MACE-MPA-0 (machine-learned potential) predicts that monoclinic Sc₃In₂GaN₆ (space group C2/m) (remark: doubtful: the cell and its end members may not have kept one structure) has a ΔE_mix vs. P4/mmm ScInN₂ and P4/mmm ScGaN₂ of 2.459 meV per atom.